Simulation summary

| compound | symmetry | system | functional | remark | result | experiment |
|---|---|---|---|---|---|---|
| Na2Al2SSe3 | C2 | - | r2SCAN+D3(BJ)-ATM | doubtful: it includes the strain energy of another functional's geometry | ΔEf -1.28 eV atom⁻¹ | - |
| MoN | P63/mmc | at a pressure of 1.5 GPa | PBEsol | - | phonon-limited in-plane resistivity ρab at 300 K 10.96 μΩ-cm; c-axis ρe-ph at 300 K 42.47 μΩ-cm; dimensionless electron–phonon coupling λel-ph 0.628; mean free path le of conduction electrons at 300 K 5.515 nm | - |
| rock-salt CsF | Fm-3m | - | r²SCAN | - | longitudinal sound speed in the polycrystalline material 2.961 km s⁻¹; transverse acoustic velocity vT in polycrystalline form 1.529 km s⁻¹; elastic Debye temperature θD 169.5 K | Debye temperature = 245 K (from measurements near half the Debye temperature) |
| Li2PbGeS4 | I-42m | uniaxially strained by +2.4% along [001] | DD-r2SCANH | - | calculated band gap Eg 3.41 eV | unstrained Li2PbGeS4 (tetragonal, I-42m): band gap = 2.41 eV |
| CoCr2SnO6 | R3 | - | r²SCAN | - | maximum local spin moment 2.599 μB | - |
| GdMoN3 | Cmcm | - | PBEsol | - | volume 13.5 Å3/atom | - |
| K2RuO2Cl4 | I4/mmm | - | MACE-MPA-0 (machine-learned potential) | - | volume 28.0 Å3/atom | - |
| BiSbTe5 | Cm | - | rVV10 | - | ΔEf 0.00 eV atom⁻¹ | - |
| CaY2Cu2Au | I4mm | lattice parameters set to CaY2Pt2Au values | MACE-MPA-0 (machine-learned potential) | - | lowest optical-branch frequency at the BZ center (negative for an imaginary mode) 33.41 cm-1 | - |
| BaMgAu2 | R-3m | - | HSE03 | - | elastic Debye temperature θD 168.6 K | - |
| In2Ga2Se3Te | Cm | - | HSE06+D3(BJ) | - | lowest optical-branch frequency at the BZ center (negative for an imaginary mode) 45.25 cm-1 | - |
| TiTaNb2Ge2 | P4mm | - | PBEsol+DMFT | - | largest local d moment surviving at long times in the paramagnet 0.132 μB; largest equal-time local magnetic moment of any d shell 1.707 μB; ratio of the quasiparticle effective mass to the band mass 1.105 | - |
| HfScB4 | P6/mmm | (2+2) SL | PBEsol | - | room-temperature resistivity 11.1 μΩ-cm | - |
| Zn3SO2 | Pm | - | PBEsol | - | ΔEf -1.16 eV atom⁻¹ | - |
| delta-AuSn | P63/mmc | - | HSE06 | - | lowest optical-branch frequency at the BZ center (negative for an imaginary mode) 52.24 cm-1 | - |
| Sn7Ge4Si | P3m1 | - | PET-OMat-S (machine-learned potential) | - | lowest optical-branch frequency at the BZ center (negative for an imaginary mode) 23.15 cm-1 | - |
| Al7P3As4 | R3m | - | HISS | - | calculated band gap Eg 2.24 eV | - |
| Ag3TaTe4 | P-43m | - | PBEsol | - | calculated band gap Eg 1.25 eV | - |
| CaMg2Te3 | P-3m1 | - | PBEsol | - | volume 27.5 Å3/atom | - |
| SrCaBi4O8 | Cm | +2.4% biaxial strain in the (100) plane | rVV10 | - | lowest optical-branch frequency at the BZ center (negative for an imaginary mode) 33.51 cm-1 | - |
| NiSn | P63/mmc | lattice parameters set to IrSn values | r²SCAN | - | ⟨dNN⟩ 2.700 Å; Ni-site bond length averaged over the 8 nearest neighbours 2.729 Å | - |
| TiRu2Ge | Fm-3m | - | MACE-MPA-0 (machine-learned potential) | - | lowest optical-branch frequency at the BZ center (negative for an imaginary mode) 212.6 cm-1 | - |
| Pd2CuGa | P4/mmm | - | HSE12s | - | volume 13.9 Å3/atom | - |
| ZnAu2Al | P4/mmm | - | r2SCAN+SOC | - | ΔEf -0.27 eV atom⁻¹ | - |